{"formula": "monoclinic ZrO2", "case": "Ir_Zr, M_tot = 4 μ_B at q = +3, M_tot = 3 μ_B at q = +2", "xc": "HISS", "remark": "the spin is unsure; such values missed their lab check", "emission width at 0 K (electron capture at charge +3) [eV]": 0.58}
{"formula": "amorphous In-Ga-Zn-O (In:Ga:Zn = 1:3:6)", "case": "Ga atom (bonded to 4 O; 3.72 Å from the defect) at an O vacancy with one H 2.9 Å away (charge -1; as H on metal; the missing O was bonded to 1 Ga and 3 Zn; the metals nearest to the vacant site are Zn at 1.7 Å, Ga at 1.7 Å, Zn at 1.7 Å, Zn at 2.6 Å and Zn at 2.9 Å)", "xc": "r2SCAN", "remark": "not checked against measurements; a learned potential made the glass; metals trap two of the electrons, and in HSE06 such forms are almost never as stable as charge +1; without the cell's charged background, about 0.2 eV higher per unit of positive charge; with the core hole its sign may differ", "initial-state Ga 1s binding-energy shift (relative to its element's mean in the defect-free film) [eV]": -0.06, "initial-state Ga 1s binding-energy shift (relative to the same atom without the defect) [eV]": -0.15}